DFT results

With r2SCAN, we obtain for K3MnH5 (I4/mcm) a mean spins with what they induce (Mn) of 5 μB.
Calculations on Y$_5$Pd$_2$In (I4/mcm, #140) with r2SCAN yield a mean spins with what they induce (In) of 0.08 μB.
With r2SCAN+U, we obtain for CaTiF$_5$ (P2$_1$/c, #14) a mean spins with what they induce (Ti) of 1 μB.
With r2SCAN+U, we obtain for MgCr$_2$O$_6$ (C2/m, #12) a mean spins with what they induce (Cr) of 1 μB.
Calculations on AgGeTeO$_6$ (C2/c, #15) with r2SCAN yield a mean spins with what they induce (Ag) of 0.89 μB.
With r2SCAN, we obtain for BiRuO$_4$ (Cmcm, #63) a mean spins with what they induce (Ru) of 2.21 μB.
Calculations on Chevrel-phase KMo$_6$S$_8$ with r2SCAN yield a mean spins with what they induce (Mo) of 0.22 μB.
With r2SCAN+U, we obtain for rutile VO$_2$ a mean spins with what they induce (V) of 1 μB.
Calculations on Y$_2$Sc$_2$CBi$_2$ (I4/mmm, #139) with r2SCAN yield a mean spins with what they induce (Y) of 0.32 μB and a mean spins with what they induce (Sc) of 0.42 μB.
With r2SCAN, we obtain for CaFeOS (P6$_3$mc, #186) a mean spins with what they induce (Fe) of 4 μB.
Calculations on 2H-SrCoO$_3$ with r2SCAN+U yield a mean spins with what they induce (Co) of 1 μB.
Calculations on AuGeTeO6 (C2/c) with r2SCAN yield a mean spins with what they induce (Au) of 0.86 μB.